Calculations on Al2As2In4P3Sb (No. 146) with LDA (remark: doubtful: it includes the strain energy of another functional's geometry) yield a mixing enthalpy with respect to R3 In4Al2P3As3 and R3 In4Al2P3Sb3 of 4.401 meV/atom.